DFT results

MnP-type PdGe in Pnma by WC => density of states N(E) averaged over approximately EF ± 0.4 eV 0.280 states/eV per atom
MoTe2, free-standing 2D crystal, 2L, θ = 180°, Te atop Te by rev-vdW-DF2 => cell length a 3.544 Å, mean nearest-neighbor separation 2.736 Å, out-of-plane distance between the outermost atoms 11.43 Å, vertical separation of the two layer centers 7.798 Å
Ga2ScAlAs4 in Pc, (2+2) SL by PET-OMAD-S+D3(BJ) (machine-learned potential) => formation energy -0.36 eV/atom
MoWAl2N4 in P3m1, (2+2) SL by SevenNet-l3i5 (machine-learned potential) => formation energy -0.61 eV/atom